First-principles data

monoclinic Cs2Ni3F8 (space group C2/m, no. 12) by r²SCAN+U (remark: the magnetic order is undecided) -> magnetic moment 0.2 μB/atom